Simulation summary

DFT (r2SCAN) predicts that a (11-20)-oriented rhombohedral Sn2AsTe surface (R3m, No. 160) (thickness t = 4.1 Å) has a mean NN distance of 2.811 Å, an extent of the slab's atomic coordinates along the surface normal of 2.534 Å and a minimum atomic pair distance r_min of 2.741 Å. DFT-PBEsol gives Ge on the P site (GeP) in monoclinic BaHfP2O8 (C2/m, No. 12) (site fraction 1/6) a calculated maximum bandgap in the neighbourhood of the Fermi energy of 4.897 eV and a calculated electronic gap between occupied and empty levels of 0.120 eV. vdW-DF-cx gives ZrRuFeSn (F-43m) a DOS within ~0.2 eV of E_F of 0.181 states/eV per atom and an average electron speed at the Fermi level of 1.992 10⁵ m/s. DFT-PBEsol predicts that orthorhombic AgCu9 (Pmmm, No. 47) has a DOS within ~0.4 eV of E_F of 0.295 states/eV per atom.